{"formula": "Au(AsF₆)₂", "sg": "P1̄", "xc": "r2SCAN+rVV10", "formation energy [eV per atom]": -2.03}